DFT results

Crystal & Symmetry & Case & Theory & Remark & Result \\
\hline
francium gallium sulfide (FrGaS$_2$) & C2/c & (0 0 1) face, thickness t = 10.9 Å & HSE06 & - & ionization energy 5.9 eV \\
lithium zinc nitride (Li$_4$ZnN$_2$) & R$\bar{3}$m & Li$_{\mathrm{Zn}}^{0}$ defect, 28-atom host supercell, chemical potentials taken from the elemental phases & PBEsol & - & defect formation energy 1.3 eV \\
titanium palladium silicide (TiPdSi) & P$\bar{6}$2m & (10$\bar{1}$0) face, thickness t = 3.7 Å & r2SCAN & - & density of states within about 0.2 eV of the Fermi level 1.119 states/eV per atom \\
Zr3CoSi3 & C2/m & neutral Zr vacancy (10-fold site), 42-atom cell, from the pure elements & PBEsol & - & defect formation energy 3.9 eV \\
titanium nickel telluride (TiNi$_2$Te$_3$) & P2$_1$/m & Ti$_{\mathrm{Te}}^{0}$ defect (next to 2 Ni and 2 Ti), 24 atoms/cell & rVV10 & - & density of states within about 0.4 eV of the Fermi level 0.875 states/eV per atom \\
intermetallic HfCoNiGa & F$\bar{4}$3m & Ge$_{\mathrm{Ga}}$ defect, 1 of 8 replaced & r2SCAN & - & substitution energy 0.3 eV \\
ruthenium nickel silicide (RuNiSi) & Pnma & - & optB86b-vdW & doubtful: it includes the strain energy of another functional's geometry & energy of formation -0.5 eV/atom \\
Ir12Co2Ru & I4/m & - & r2SCAN & - & density of states within about 0.4 eV of the Fermi level 0.915 states/eV per atom; spin polarisation near the Fermi level -4.93 %; largest spin moment on one atom 1.945 μB; energy of mixing from Ir4Co and Ir4Ru in the I4/m structure 5.708 meV/atom \\
strontium sulfide (SrS$_3$) & P$\bar{4}$2$_1$m & (1 0 0) face, thickness t = 10.0 Å & PBEsol & - & ionization energy 5.2 eV \\
NbRuNiAl & F-43m & (110) surface, 6.4 Å film & SG4 & - & calculated band gap 0.0 eV \\
MgCd5Se4Te2 & P3m1 & Bi substituting for Se (site 3 of 4), 1 in 12 & BLYP & doubtful: it includes the strain energy of another functional's geometry & substitution energy 2.3 eV \\
Ag4CuIn & P3m1 & - & LDA & - & density of states within about 0.4 eV of the Fermi level 0.275 states/eV per atom \\
Ti2TaRu4Al & R3m & neutral Ta vacancy, 32-atom cell, from the pure elements & GAM & doubtful: it includes the strain energy of another functional's geometry & defect formation energy 5.5 eV \\
Br1 I2 P1 Zn3 & Pm & Ge$_{\mathrm{P}}$ defect, 1 of 4 replaced & HSE06 & - & calculated widest gap near the Fermi level 1.068 eV; calculated gap between filled and empty levels 0.601 eV; net spin moment of the cell 1 μB; largest spin moment on one atom 0.231 μB \\
ordered CdS$_{0.75}$Se$_{0.25}$ & Cm & - & evGW0@r2SCAN & - & median energy of the optical transitions 6.615 eV \\
manganese aluminum boride (MnAlB) & C2/m & (0 1 0) face, thickness t = 4.4 Å & LDA & - & density of states within about 0.2 eV of the Fermi level 0.618 states/eV per atom; spin polarisation near the Fermi level -34.28 %; largest spin moment on one atom 2.682 μB \\
ytterbium copper arsenide (YbCuAs$_2$) & P4/nmm & (1 0 0) face, thickness t = 7.8 Å & HSE06 & - & work function 4.6 eV \\
HfTe3 & P21/m & S substituting for Te (site 1 of 3), 1 in 24 & HSE06+D3(BJ) & - & density of states within about 0.4 eV of the Fermi level 0.200 states/eV per atom \\
ordered Sn$_{0.5}$Ge$_{0.5}$SSe & P3m1 & Se$_{\mathrm{S}}^{0}$ defect (next to 3 Ge), 24 atoms/cell & rVV10 & - & calculated gap between filled and empty levels 0.000 eV \\
intermetallic TiRu$_2$IrCo$_4$ & C2/m & - & PBEsol & - & density of states within about 0.4 eV of the Fermi level 1.273 states/eV per atom \\
cubic BaFeO$_3$ & Pm$\bar{3}$m & Cd$_{\mathrm{Fe}}$ defect, 1 of 7 replaced & r2SCAN & doubtful: the result may have an error that comes from the set-up or the analysis & largest spin moment on one atom 2.977 μB \\
Sc7Rh2Se2 & Imm2 & (010) surface, 14.0 Å film & HSE06 & - & density of states within about 0.2 eV of the Fermi level 0.508 states/eV per atom \\
La3ZrSb5 & P63/mcm & neutral La vacancy, 36-atom cell, from the pure elements & PET-OMAD-S (machine-learned potential) & - & defect formation energy 3.5 eV \\
intermetallic Ti$_3$Mo$_3$Al$_2$ & R32 & C$_{\mathrm{i}}^{0}$ defect, 32-atom host supercell, chemical potentials taken from the elemental phases & HSE06 & doubtful: it includes the strain energy of another functional's geometry & defect formation energy 0.7 eV \\